{"formula": "VPd6Sn intermetallic", "sg": "P4/mmm", "xc": "DFT (r2SCAN)", "sizes of spin moments (with spin-orbit coupling, V) [μB]": 1.74}
{"formula": "Ta8Co intermetallic", "sg": "I4/mmm", "xc": "DFT (r2SCAN)", "sizes of spin moments (with spin-orbit coupling, Co) [μB]": 1.41, "net spin moment (with spin-orbit coupling) [μB per formula unit]": 0.56}